DFT results

According to BEEF-vdW on rescaled rev-vdW-DF2 geometries, a layer of atomic F on the Rh(100) surface (10.4 F atoms/nm²) (remark: the same calculation in rev-vdW-DF2 missed its lab check on pure metals) has a per-F average adsorption energy relative to gaseous HF minus one-half gaseous H2, negative if exothermic of 0.08 eV.